Simulation summary

Formula  Symmetry  Functional  Result
Au2Ni3Sn2  Cm  WC  DOS near EF (about ±0.2 eV) 0.657 states/eV per atom
Ti₂PN  P4/mmm, No. 123  DFT-LDA  DOS near EF (about ±0.2 eV) 0.576 states/eV per atom; mean Fermi velocity ⟨vF⟩ 5.167 10⁵ m/s